We ran r²SCAN on an O atom (neighbours Ga at 1.84 Å (which has 3 O), Zn at 2.07 Å (4 O), Zn at 2.12 Å (4 O), In at 2.18 Å (6 O); 2.47 Å from the defect) at an O vacancy (charge +1; the missing O was bonded to 2 In, 1 Ga and 1 Zn; nearest metals Ga at 1.7 Å, Zn at 2.0 Å, In at 2.5 Å, In at 2.9 Å and Ga at 3.2 Å) in low-density a-InGaZnO$_{4}$ model with ρ = 5.53 g·cm⁻³ (remark: not checked against measurements; a learned potential made the glass; this form is never the stable one in HSE06) and found that its ¹⁷O Fermi contact term is -41.6 MHz, its smallest-magnitude principal value of the ¹⁷O hyperfine tensor is -30.6 MHz, its ¹⁷O hyperfine coupling A$_{yy}$ (intermediate-magnitude principal value) is -30.9 MHz and its largest-magnitude ¹⁷O A-tensor principal component is -63.5 MHz.